HI adsorbed on Ru(0001) precovered with 1.3 dmbd per nm² (1.59 nm² cell, dmbd: 2,3-dimethylbutadiene) was studied in rev-vdW-DF2, where its minimum adsorbate–surface I–Ru distance equals 2.72 Å and its internal I-H bond length of the adsorbate equals 1.77 Å.